DFT results

compound; system; method; remark; result
O_i point defect near the interface of a-Al2O3 on a-InGaZnO4; depth of 1.5 Å in amorphous InGaZnO4 from interface 1, 1 O neighbor(s) in charge state +2, 1 Al and 1 Ga neighbor(s) in charge state -2; HSE06; "one site in one model; the defect moves or rebonds away from this site; its depth differs with its charge"; "total spin magnetisation in charge state -2 0.00 μ_B; nearest-neighbor distance of the O atom, to Al, charge state -2 1.723 Å; IAO partial charge on O (charge state -2) -0.88 e"
interstitial H near the interface of pseudomorphic Si on Si0.75Ge0.25(001); bonded to 2 Si (charge +1) or 1 Si (charge -1), 1.3 Å into Si from interface 1; HSE06; one site in one model; "total spin magnetisation in charge state +1 0.00 μ_B; nearest-neighbor distance of the H atom, to Si, charge state +1 1.596 Å; IAO partial charge on H (charge state +1) -0.14 e"
substitutional Ta on the Pt site in freestanding 1T-PtSe2 monolayer; -; HSE06; "the spin is unsure; may be a broken-symmetry spin state; such sites, shapes and spins missed their lab check"; total magnetic moment (spin only) in charge state -1 0.0 μ_B
Pt adatom on free-standing monolayer 2H-WSe2; -; HSE06; such sites, shapes and spins missed their lab check; "total magnetic moment (spin only) in charge state +1 1 μ_B; Pt–Se bond length to the nearest neighbor (q = +1) 2.40 Å; vertical height of Pt above the outermost atomic layer of the monolayer, charge state +1 1.25 Å; Bader charge of the Pt atom in charge state +1 -0.07 e; total magnetic moment (spin only) in charge state 0 0.0 μ_B; Pt–Se bond length to the nearest neighbor (q = 0) 2.40 Å"
complex of one O2 molecule with a free-standing hexagonal BN monolayer whose pore (one missing six-atom ring) is lined by 6 H atoms, one per rim atom; saddle-point configuration for penetration; RPBE-D3(0) on r2SCAN+rVV10 geometries; the molecule can also react with the sheet; total spin magnetic moment 2 μ_B
near-interface Ge dangling-bond defect in Al2O3/Ge(001) (three Ge neighbors) after substitution of N for the undercoordinated atom; 0.5 Å from the bottom Al2O3/Ge(001) interface (interface 2), on the Ge side; HSE06; one site in one model; "total spin magnetisation in charge state -2 0.00 μ_B; nearest-neighbor distance of the N atom, to Ge, charge state -2 1.9 Å; IAO partial charge on N (charge state -2) -0.85 e"
a C vacancy near the interface of SiO2 on the polar faces of 4H-SiC; 3.1 Å into the 4H-SiC from interface 2, the C face, (000-1), of 4H-SiC against SiO2, at a site bonded to 4 Si; HSE06; one site in one model; "total spin magnetisation in charge state +2 0.00 μ_B; shortest Si–Si internuclear distance across the vacancy with defect charge q = +2 3.15 Å"
Si2=N• dangling bond near the Si3N4/polar Al0.25Ga0.75N interfaces; 3.3 Å into the amorphous Si3N4 from interface 1, the metal face, (0001), of Al0.25Ga0.75N against Si3N4; HSE06; one site in one model; "total spin magnetisation in charge state +1 0.00 μ_B; N–N bond length, the shortest bond of the N atom, in charge state +1 1.606 Å; IAO partial charge on N (charge state +1) -0.79 e"